Computed values

omega-titanium, lead substitutional (14-fold site), 1 in 36
functional: LDA
remark: doubtful: it includes the strain energy of another functional's geometry
energy of substitution: -0.37 eV

Sn5Nb (No. 51), vanadium incorporated on the niobium sublattice, 1 in 4
functional: r2SCAN+SOC
remark: doubtful: it includes the strain energy of another functional's geometry
energy of substitution: 0.55 eV

HfCu2Rb2Te4 (No. 21), selenium incorporated on the tellurium sublattice, 1 in 16
functional: PET-OMat-S (machine-learned potential)
energy of substitution: -0.53 eV

Pb3O4 (P42/mbc), Sb substituting for Pb (6-fold site), 1 in 12
functional: r2SCAN
remark: doubtful
energy of substitution: -1.53 eV